According to RPBE on r²SCAN+rVV10 geometries, an orthorhombic (Pca2_1) Hf₀.₅Zr₀.₅O₂(001) ferroelectric capacitor with Au(111) electrodes at zero bias (t_FE = 8 cation layers, ordered alloy, Au (FCC) strained to match the FE, single domain, abrupt metal/FE interfaces, P = 0 for cubic fluorite) (remark: not checked against measurements; an electrode reconstructed) has an internal electric field along the film normal (positive along the polarization) of 0.6 MV/cm.
According to HSE06, interstitial H near the interface of nitrided SiO2 on Si0.75Ge0.25(110) strained to Si (on the a-SiO₂ side, 5.1 Å from interface 2, bonds: 1 O at charge +1, 1 Si at charge -1) (remark: one site in one model; one charge is only metastable; its depth differs with its charge; this method missed its lab check; includes rebonding) has a mass-weighted distortion ΔQ (0/-1) of 6.7 amu^½ Å.